Computed values

1. third transition state in the aqueous cleavage of the Si-O bond of Si(OSiH3)2(OH)-OSiH3 (a cluster model of SiO2) by H3PO4 with H3O⁺, 3 further explicit waters, etchant at 1 mol/L, its parts already together, associative path; at this point: Si-O breaks: B3LYP-D4/C-PCM Si(central)–O(leaving) bond length 2.213 angstrom, imag. freq. (abs. value) 83 cm-1
2. hexagonal lanthanum sesquioxide, substitutional Ge on the La site: DD-RSH-CAM r_min(Ge–O), charge state q = +1 1.75 angstrom, Ge dopant offset from the lattice site at q = +1 0.79 angstrom, r_min(Ge–O), charge state q = -1 1.93 angstrom, Ge dopant offset from the lattice site at q = -1 0.06 angstrom
3. copper disulphide (space group #58): LAK (remark: not checked against measurements) G/A (ballistic) across (111) 0.613 ×10¹⁵ S/m², ⟨G/A⟩ in the ballistic limit, averaged over all plane normals 0.612 ×10¹⁵ S/m²
4. amorphous HfSiO4, reaction Si-O + H2O → Si-OH + H-O of one molecule with one Si-O bond, at one 1.68 Å bond picked for a low product, with the attacked Si bonded to 4 O, and the leaving O to 2 Si at an angle of 130° to the bond, with the molecule beside it, before it reacts: r2SCAN+rVV10 (remark: a learned potential made the glass; other bonds change too) Bader atomic charge Q of the attacked silicon centre 3.23 e, Bader charge on the leaving O atom -1.64 e, Bader charge q of the O from the incoming molecule -1.31 e, atoms-in-molecules (AIM) net charge of the transferred hydrogen 0.68 e
5. wurtzite AlN with Gd on 16.7% of the cation sites, (0001) film at 0% biaxial strain, one quasi-random Al40Gd8N48 cell: DFT (PBEsol) (remark: not checked against measurements) a 3.234 angstrom, c-axis length 5.103 angstrom
6. Si(001)-(2×1) surface terminated with hydrogen except at the reaction site, band of the Si-Cl stretch of Cl bonded to Si (mixed with the antisymmetric Si-C stretch of C bonded to four Si; skeletal bend at C bonded to four Si; the higher in wavenumber of 2 such; one mode per cell) at the reacting site after the step SiH2Cl2(g) → SiH2Cl* + Cl* (at the two atoms of one dimer (bare Si and bare C)), 2.4 nm² per periodic cell: rev-vdW-DF2 (remark: not checked against measurements; the product may have lower forms) absolute IR intensity A per cell (E-field perpendicular to the surface) 29 km/mol
7. 4H-SiC (space group P63mc), N on C's site next to a vacancy of Si, 4H polytype, charge 0, spin 3/2, on the hexagonal site of C and the quasi-cubic site of Si, about Cs symmetry, nucleus: C with 3 Si at 1.84 Å, with the most spin, mean of 3 alike: PBEsol on HSE06 geometries (remark: a state with opposed spins is lower; not HSE06's ground state) isotropic HFCC for ¹³C 27.9 MHz, ¹³C anisotropic hyperfine parameter b (A∥ = a + 2b) 18.4 MHz, Voronoi atomic spin population ρ 0.663 electrons
8. gaseous AsF2Br⁺, doublet, cation of: bromodifluoroarsine: ωB97X-D3(BJ) As(center)–F(ligand) distance 1.670 angstrom, As–Br distance 2.234 angstrom, Br–As–F valence angle 109 °, θ(F–As–F) 102 °